Calculated properties

[RPBE on rescaled rev-vdW-DF2 geometries] Rh in place of one Al atom 4.3 Å below the Al/Rh-terminated RhAl(110) surface (remark: the same calculation in rev-vdW-DF2 missed its lab check on pure metals): substitution energy (Rh taken from solid Rh, Al returned to solid Al) = 2.96 eV
[HSE06] diamond cubic Si, substitutional Zn dopant paired with interstitial Co, charge -1, spin 1, about C3v symmetry, nucleus: Si with 4 Si at 2.34 to 2.37 Å, 4.44 Å from the atom with the most spin, mean of 6 alike: net spin on the atom (in its Voronoi cell) = 0.007 electrons, net s spin on the atom (in its PAW sphere) = 0.001 electrons, net p spin on the atom (in its PAW sphere) = 0.002 electrons